Calculated properties

Crystal & System & Method & Remark & Result \\
\hline
C on O's site with added H near the interface of amorphous Al2O3 on amorphous InGa3Zn2O8 & 1.8 Å into the amorphous InGa3Zn2O8 from interface 1 & HISS & one site in one model; one charge is only metastable; the glass itself may hold the carrier; the passivant doesn't stay bonded at the defect; includes a wider rearrangement of the stack; an unsure charge correction; the same calculation in HSE06 missed its lab check & ε(+7/+5) − E_VBM, a-InGa3Zn2O8 4.34 eV \\
V_O + 2 H near the a-HfO2/a-InGa3Zn2O8 interface & 0.7 Å into the amorphous InGa3Zn2O8 from interface 1 & DFT (r2SCAN) & one site in one model; one charge is only metastable; the passivant doesn't stay bonded at the defect; includes a wider rearrangement of the stack; the same calculation in HSE06 missed its lab check & ε(+4/+3) − E_VBM, a-InGa3Zn2O8 2.89 eV \\